Simulation summary

We ran r²SCAN on a Zn atom (neighbours O at 1.92, 1.93 and 1.98 Å; H at 1.75 Å; nearest metal Ga at 2.96 Å; 1.75 Å from the defect) at an O vacancy holding two H (charge 0; as two H on metals; the missing O was bonded to 4 In; nearest metals In at 2.1 Å, In at 2.2 Å, In at 2.4 Å, In at 2.6 Å and In at 3.8 Å) in In-Ga-Zn oxide (amorphous, 3:1:1 metal atomic ratio) (remark: such values missed their lab check; a learned potential made the glass; the structure isn't a minimum in HSE06) and found that its ⁶⁷Zn NQCC (C_Q) is 21.6 MHz and its quadrupolar asymmetry is 0.70.
We ran PBE0-D3(BJ)/SMD//B3LYP-D4 on the splitting of the silicon model compound Si(OH)₃-SiH₂SiH₃ at the Si-Si bond by the OH⁻ anion in water (3 additional explicit water molecules, 1 M etchant, associative mechanism) (remark: this method missed its lab check) and found that its product-complex free energy at 25 °C, referenced to the free reactants is -96.6 kJ/mol.
We ran B3LYP-D4/C-PCM on the SiO₂ model cluster Si(OH)₂F-OSiH₃ at the first transition state of its silicon–oxygen bond cleavage by HF in aqueous medium (6 further explicit waters, etchant at 1 mol/L, associative path; at this point: Si-F forms) and found that its distance between the central Si and the leaving O is 1.633 Å, its magnitude of the imaginary frequency ν‡ is 160 cm-1, its incipient Si–F bond length is 2.201 Å and its angle between the forming bond and the leaving-group bond is 83 °.
When the reaction Ge-O + HCl → Ge-Cl + H-O of one molecule with one Ge-O bond in amorphous phase of GeO₂ (a single typical 1.74 Å bond between the attacked Ge (bound to 4 O) and the leaving O (bound to 2 Ge, bond angle 127°)) is calculated with r2SCAN on r2SCAN+rVV10 geometries (remark: not checked against measurements; a learned potential made the glass), the pre-reactive complex energy relative to the separated reactants (free molecule and empty glass) is -0.20 eV.
We ran r2SCAN on HSE06 geometries on a pair made of a substitutional sulfur impurity at the nitrogen site and a substitutional cadmium impurity at the gallium site in wurtzite GaN (charge +1, spin 1/2, about C1 symmetry, nucleus: N with 3 Ga at 1.90 to 1.92 Å and 1 Cd at 2.10 Å, 3.63 Å from the atom with the most spin) and found that its ¹⁴N NQCC is -0.94 MHz and its integrated spin magnetization in the atom's Voronoi volume is 0.078 electrons.
We ran r²SCAN on an In atom (with a share of the trapped electrons; neighbours O at 2.08, 2.25, 2.36 and 2.49 Å; nearest metal Zn at 2.76 Å; 1.8 Å from the defect) at an O vacancy with one H 4.4 Å away (charge -1; as H on metal; the missing O was bonded to 2 In and 2 Zn; the metals nearest to the vacant site are In at 1.8 Å, In at 2.0 Å, Zn at 2.2 Å, Zn at 3.2 Å and In at 3.5 Å) in amorphous In-Zn oxide (In:Zn = 2:1) (remark: not checked against measurements; a learned potential made the glass; the structure isn't a minimum in HSE06; it may ionize in a larger cell; metals trap two of the electrons, and in HSE06 such forms are almost never as stable as charge +1; without the cell's charged background, about 0.2 eV higher per unit of positive charge; with the core hole its sign may differ) and found that its In 1s BE shift (initial state only) vs. mean In BE of the defect-free film is 0.46 eV and its In 1s binding energy shift in the initial-state approximation, relative to the same atom without the defect is 0.54 eV.
We ran ωB97M-V/SMD//B3LYP-D4 on the aqueous oxidation of the Si-Si bond of SiH2F-SiH3 (a cluster model of silicon) by peracetic acid with HF (3 further explicit waters, etchant at 1 mol/L, its parts already together, multistep oxidation) (remark: this method missed its lab check) and found that its E_elec(RC) rel. to isolated reactants is -28.5 kJ/mol, its electronic energy change from the isolated reactants to the first TS (silicon–oxygen bond formation and hydrogen transfer) is -14.3 kJ/mol, its electronic energy of INT (adduct) relative to infinitely separated reactants is -16.3 kJ/mol, its electronic energy of the second transition state relative to the separated reactants (Si-O forms, Si-Si breaks, O-O breaks and 3 H transfers) is 29.3 kJ/mol and its product complex (PC) electronic energy relative to infinitely separated reactants is -592.0 kJ/mol.
We ran rev-vdW-DF2 on the reaction Ni(tmeda)Cl2* → NiCl2* + tmeda* on Ni/Si-terminated NiSi(111) precovered with 2.6 Si per nm² (1.54 nm² cell, tmeda: tetramethylethylenediamine) (remark: this method missed its lab check on clean surfaces' barriers; the saddle has no imaginary mode on a rigid slab; the surface itself rearranges; DFT didn't follow the whole path; further bonds break past the saddle) and found that its transition-state energy relative to the gas-phase reactant is -1.26 eV.